DFT results

Task: estimate the LDA result for Y$_2$ZnAl (space group P4/mmm, no. 123).
Answer: E$_f$ -0.42 eV atom⁻¹